Q: What does DFT-r2SCAN give for Ca3Ag4In2 [C2/m]?
A: The volume is 24.6 Å³ per atom.

Task: estimate the DFT-HSE06 result for tetragonal BaWO₄.
Answer: computed band gap 6.34 eV

Q: What does B1WC give for BaBiCuTe₃ [Cmcm, #63]?
A: The computed smallest direct gap is 1.711 eV.

Task: estimate the DFT-HSE06 result for MgY₂SiO₆ [R-3, #148].
Answer: computed band gap 6.92 eV

Q: What does DFT-HSE06 give for ordered Mg₀.₂₅Cd₀.₅Zn₀.₂₅Te [R3m, #160] (R3m ordering, 10% unlike pairs)?
A: The energy relative to the R3m order with 40% unlike pairs is 0.603 meV/atom.

Task: estimate the DFT-PBEsol result for Ba₂CdIn₇ [P-4m2, #115].
Answer: computed band gap 0.00 eV

Task: estimate the DFT-PBEsol result for SnHg5S3TeSe2 [Cm].
Answer: formation energy -0.16 eV per atom

Task: estimate the DFT (LDA) result for ZrTiFe2Ir2Al2 [P-4m2] (remark: doubtful: the gap is so narrow that the bands may be crossed or inverted).
Answer: computed smallest direct gap 0.103 eV